With PBEsol, we obtain for Nb₃Pt₂Al₇ (space group Fmmm, No. 69) a density of states within about 0.4 eV of the Fermi level of 0.702 states/eV per atom.
Calculations on ScYGa₂N₄ (space group R3m, No. 160) with optB88-vdW yield a mean electron effective mass of 0.31 electron masses.
Calculations on beta-TeO₃ (-4.5% biaxial strain in the (0001) plane, other dimensions held) with GW (G₀W₀@PBE) yield a theoretical smallest direct gap of 3.333 eV.
Calculations on IrPtO₄ (space group Cmmm, No. 65) with WC yield a density of states within about 0.2 eV of the Fermi level of 0.657 states/eV per atom.
Calculations on V₆Pd₁₆Ge₇ (space group I4̄2m, No. 121) with PBE yield a lattice constant a of 8.599 Å and a lattice constant c of 12.26 Å.
Calculations on Ga₂Se₂Te (space group R3̄m, No. 166) with r2SCAN+rVV10 yield a theoretical band gap of 0.00 eV.
Calculations on MgSn5O6 (space group Pm) with PBE+D3(BJ) yield a mean electron effective mass of 0.49 electron masses.
Calculations on TiNiAl₂ (space group Pmc2₁, No. 26) (+3% biaxial strain in the (100) plane) with PBEsol yield a longest distance from Al to its first shell of neighbours of 3.033 Å and a strain normal to the (100) plane of -2.156 %.
Calculations on InAlAsSb (space group Pm, No. 6) (+1.5% uniaxial strain along [100]) with r2SCAN yield a volume of 29.0 Å³ per atom.
Calculations on HfTa₂Nb₂C₅ (space group Cm, No. 8) with PET-OMAD-S (machine-learned potential) (remark: without LO-TO splitting) yield a highest zone-center phonon frequency of 658 cm⁻¹.
With LAK, we obtain for Ir₂PtNiSi₄ (space group Pm, No. 6) (+2.4% uniaxial strain along [100]) a density of states within about 0.2 eV of the Fermi level of 0.261 states/eV per atom, an energy relative to the unstrained cell of 7.064 meV/atom and a uniaxial stress, positive in tension of 6.243 GPa.
Calculations on LiPO2 (space group P3m1) with PBE+rVV10L yield a mean electron effective mass of 1.20 electron masses.
Calculations on Pb₆Cd₂S₃Se₅ (space group Pm, No. 6) with r2SCAN yield a formation energy of -0.66 eV per atom.
Calculations on Ga₂PSb (space group P4̄m2, No. 115) with PBE0 yield a theoretical band gap of 1.26 eV.
Calculations on Co₂NiSi₆ (space group P3̄m1, No. 164) (+2.4% uniaxial strain along [0001]) with GFN1-xTB (tight binding) yield an energy relative to the unstrained cell of 3.108 meV/atom and a uniaxial stress, positive in tension of 2.968 GPa.
With PBE, we obtain for GaAlN₂ (space group P3m1, No. 156) (-1% biaxial strain in the (0001) plane) a volume of 11.0 Å³ per atom.
With r2SCAN+rVV10, we obtain for Sb₄SeTe₅ (space group P1, No. 1) (+3% biaxial strain in the (100) plane) a theoretical smallest direct gap of 0.288 eV.
With PBEsol, we obtain for GaAl2Sb3 (space group I-4m2) (-0.5% uniaxial strain along [001]) a hole mass (harmonic mean over directions) of 0.119 m_e, an energy relative to the unstrained cell of 0.130 meV/atom and a uniaxial stress, positive in tension of -0.271 GPa.
Calculations on YLuH6O6 (space group P-6) with MACE-MPA-0 (machine-learned potential) (remark: doubtful: the cell is unstable against strain in DFT) yield an elastic constant C44 of 21.63 GPa, a Poisson's ratio (Hill average) of 0.354, a longitudinal speed of sound in a polycrystal of 4.562 km/s, a transverse speed of sound in a polycrystal of 2.167 km/s and an elastic Debye temperature of 355.0 K.
Calculations on CrNiTe2 (space group R3m) with PBE yield a density of 5.810 g/cm³, a mean distance to the nearest neighbour of 2.540 Å, a lattice constant a of 4.147 Å, a lattice constant c of 21.07 Å and a mean distance from the Ni site to its 4 nearest neighbours of 2.501 Å.
With PBEsol, we obtain for V₂Si₃Ge (space group Amm2, No. 38) (on the lattice of W2Si3Ge) a mean distance to the nearest neighbour of 2.595 Å and a mean distance from the V site to its 10 nearest neighbours of 2.634 Å.
With PBEsol, we obtain for BaMn₂Sb₂ (space group I4/mmm, No. 139) (remark: not the ground state) a volume of 24.7 Å³ per atom.
Calculations on K2BiSbF12 (space group Cmmm) (+3% uniaxial strain along [100], other dimensions held) with PET-OMAD-S (machine-learned potential) yield an energy relative to the unstrained cell of 1.304 meV/atom and a uniaxial stress, positive in tension of 0.755 GPa.
Calculations on YNbO₄ (space group P4̄m2, No. 115) (at 6 GPa) with LDA yield a lattice constant a of 3.488 Å, a lattice constant c of 5.203 Å, a density of 6.447 g/cm³, a longest distance from O to its first shell of neighbours of 2.501 Å and a change in volume of -2.820 %. In experiments on YNbO4 (β-fergusonite, C2/c) at ambient pressure, the density is 5.57 g/cm³ (calculated from cell).
Calculations on a two-dimensional crystal of SnSb₂S₂Te₂ (+4% biaxial strain in its plane) with revPBE yield an energy relative to the unstrained cell of 18.78 meV/atom and a mean in-plane stress, positive in tension of 3.416 N/m.
Calculations on V2Mn9FeO16 (space group C2/m) with PBE+U yield a formation energy of -2.12 eV per atom.
With PBEsol, we obtain for In₆SiS (space group P6̄m2, No. 187) a formation energy of 0.13 eV per atom.
Calculations on Pt₇Ni (space group P2/m, No. 10) with MACE-MPA-0 (machine-learned potential) (remark: without LO-TO splitting) yield a highest zone-center phonon frequency of 203 cm⁻¹.
Calculations on rhombohedral BaTiO3 (space group R3m) (+3% biaxial strain in the (0001) plane, other dimensions held) with PBE0 yield a theoretical smallest direct gap of 5.284 eV. As measured, unstrained BaTiO3 (tetragonal, P4mm) has a smallest direct gap of 3.05 eV (single crystal, 298 K, from k^2 extrapolation, optical absorption edge).
Calculations on Cd₂Hg₃S₃Se₂ (space group R3m, No. 160) with MACE-MPA-0 (machine-learned potential) yield a volume of 28.3 Å³ per atom.
With PBEsol, we obtain for Mg2CdZn2Te5 (space group Imm2) (+1.5% biaxial strain in the (010) plane) an energy relative to the unstrained cell of 3.204 meV/atom and a mean in-plane stress, positive in tension of 1.090 GPa.
Calculations on Sb (space group Im-3m) with PBE yield a density of states within about 0.2 eV of the Fermi level of 0.635 states/eV per atom and a mean Fermi velocity of 13.98 10⁵ m/s.